Simulation summary

[PBEsol on r2SCAN+rVV10 geometries] unsupported (111) nanosheet comprising 5 cationic layers of orthorhombic Pca21-HfO2, polar axis c, with 1 × (O replaced by N on the positive face and H⁺ added on the negative face) per 45 Å² cell (remark: not checked against measurements): surface energy per unit area (mean of both faces, relative to the crystal and free NH3 and H2O at 0 K) = 1.5 J/m2, ΔE vs. bulk m-phase (P21/c) and free NH3 and H2O at 0 K = 481.6 meV per cation, parent bulk phase energy with the monoclinic (P21/c) bulk set to zero = 60.0 meV per cation, surface charge-pair formation energy E_f with respect to the clean film (per pair, NH3 in, H2O out, favorable if negative) = 0.459 eV
[r2SCAN on r2SCAN+rVV10 geometries] unsupported (110) nanosheet comprising 16 cationic layers of m-ZrO2 (P21/c), bare (remark: not checked against measurements): surface energy per unit area (mean of both faces) = 1.5 J/m2, energy measured from that of the bulk P21/c monoclinic structure = 224.5 meV per cation, absolute electrostatic potential energy difference between the vacuum regions on either side of the slab = 0.00 eV
[r2SCAN+rVV10] a free-standing (110) film of 8 cation layers cut from polar orthorhombic (Pca21) Hf0.5Zr0.5O2, polar axis c, Hf and Zr in alternate planes, in-plane lattice relaxed, with areas as cut, bare (remark: not checked against measurements): surface energy per unit area (mean of both faces) = 1.9 J/m2, energy measured from that of the bulk P21/c monoclinic structure = 597.9 meV per cation, parent bulk phase energy with the monoclinic (P21/c) bulk set to zero = 39.3 meV per cation, absolute electrostatic potential energy difference between the vacuum regions on either side of the slab = 0.00 eV